compound  space group  theory  remark  energy given off on taking up F2 [eV per molecule]
Ti<sub>5</sub>In<sub>2</sub>Sb  I4/mmm  r2SCAN+rVV10  the crystal is unstable  9.91
KTi3Bi5  P6/mmm  r2SCAN+rVV10  -  9.81
CoAl<sub>2</sub>  Fd-3m  r2SCAN  the crystal is unstable  10.25